DFT results

crystal & symmetry & case & theory & remark & substitution energy E$_{sub}$ [eV] \\
\hline
wurtzite-derived Zn$_{2}$PN$_{3}$ & - & Zn-site Pt, 1 in 12 & MACE-MPA-0+D3(BJ) (machine-learned potential) & - & 3.28 \\
hcp Ag & P6$_{3}$/mmc, hexagonal & substitutional Ni, 1 in 36 & DFT-r2SCAN & doubtful & 1.01 \\
CuAg$_{2}$ & P3m1, trigonal & Ag-site Cd (site 3 of 6), 1 in 24 & DFT-r2SCAN & - & -0.19 \\
In$_{5}$Ni$_{2}$Zr & C2/m, monoclinic & Ni-site Co, 1 in 8 & OFR2 & doubtful: it includes the strain energy of another functional's geometry & 0.60 \\
MnFe2Pd2Ni7 & P-4m2 & Co substituting for Pd, 1 in 8 & PET-OMat-S (machine-learned potential) & - & 0.15 \\
Ru3PtPd2Si3 & Pm & Zn substituting for Pt, 1 in 4 & DFT-HSE06 & doubtful: it includes the strain energy of another functional's geometry & 1.08 \\
Sn$_{4}$Cu$_{3}$AuSr$_{2}$ & C222, orthorhombic & Sr-site Ca, 1 in 6 & SevenNet-l3i5 (machine-learned potential) & - & 0.22 \\
InTi$_{4}$C$_{2}$P & P$\bar{6}$m2, hexagonal & Ti-site Sc (site 2 of 2), 1 in 16 & vdW-DF3-opt1 & doubtful: it includes the strain energy of another functional's geometry & 0.36 \\
H$_{6}$NC$_{2}$OCl & P2$_{1}$/m, monoclinic & N-site Si, 1 in 4 & HSE06+D3(BJ) & - & 3.57 \\
NaICl$_{2}$ & P6$_{3}$/mmc, hexagonal & I-site Se, 1 in 8 & vdW-DF2 & - & 1.22 \\
AlInZr$_{2}$ & I4/mmm, tetragonal & Al-site Cd, 1 in 8 & DFT-HSE06 & - & 0.64 \\
Al$_{2}$CuNiCo & P3m1, trigonal & Cu-site Au, 1 in 6 & DFT (LDA) & doubtful: it includes the strain energy of another functional's geometry & -0.36 \\